NbFeF6 in Fm-3m, #225, AFM, alternating (111) planes / vdW-DF2 (remark: doubtful: it includes the strain energy of another functional's geometry) / relative energy vs. the run started from ferromagnetic order 127.8 meV per Fe atom
Al8Fe4La in I4/mmm, #139, AFM, alternating (110) planes / DFT (LDA) (remark: doubtful: it includes the strain energy of another functional's geometry) / relative energy vs. the run started from ferromagnetic order -2.95 meV per Fe atom
Ga2Fe2O5 in P-3m1, #164, AFM, alternating (11-20) planes / PBEsol+SOC (remark: doubtful: it includes the strain energy of another functional's geometry) / relative energy vs. the run started from ferromagnetic order 164.7 meV per Fe atom
Fe3Ge in Fm-3m, no spin / mBEEF / relative energy vs. the run started from ferromagnetic order 560.1 meV per Fe atom
FeLiI4 in P2/m, #10, AFM, alternating (001) planes / vdW-DF-cx (remark: doubtful: it includes the strain energy of another functional's geometry) / relative energy vs. the run started from ferromagnetic order -19.30 meV per Fe atom
Fe4Pd3Pt in I4/mmm, #139, non-spin-polarized / DFT (LDA) (remark: doubtful: it includes the strain energy of another functional's geometry) / relative energy vs. the run started from ferromagnetic order 401.6 meV per Fe atom
Pd5Fe3 in Cmmm, #65, AFM, alternating (100) planes / vdW-DF-cx (remark: doubtful: it includes the strain energy of another functional's geometry) / relative energy vs. the run started from ferromagnetic order 24.41 meV per Fe atom
InGaFe in Pmmm, #47, non-spin-polarized / DFT (r2SCAN) (remark: doubtful: it includes the strain energy of another functional's geometry) / relative energy vs. the run started from ferromagnetic order 248.2 meV per Fe atom